DFT results

one-shot HSE06 on r2SCAN+rVV10 orbitals and geometries predicts that a free-standing (112) film of 8 cation layers cut from tetragonal (P42/nmc) ZrO2 (indexed on a 3.6 × 3.6 × 5.2 Å cell, with 5 H2O taken up on each face per 37 Å² cell) (remark: not checked against measurements; it may have no barrier to the lower form; only metastable) has an energy relative to the bulk monoclinic (P21/c) phase and free H2O at 0 K of -52.9 meV per cation.
one-shot HSE06 on r2SCAN+rVV10 orbitals and geometries predicts that a vacuum-separated HfO$_{2}$ (-111) slab containing 3 cation layers and constructed from the monoclinic structure (space group P21/c) (with 4 H2O taken up on each face per 44 Å² cell) (remark: not checked against measurements) has an energy relative to the bulk monoclinic (P21/c) phase and free H2O at 0 K of -136.5 meV per cation.
one-shot HSE06 on r2SCAN+rVV10 orbitals and geometries gives a vacuum-separated Hf$_{0.5}$Zr$_{0.5}$O$_{2}$ (-101) slab containing 8 cation layers and constructed from the monoclinic structure (space group P21/c) (Hf and Zr in alternate planes, with 5 H2O taken up on each face per 35 Å² cell) (remark: not checked against measurements) an energy relative to the bulk monoclinic (P21/c) phase and free H2O at 0 K of -161.0 meV per cation.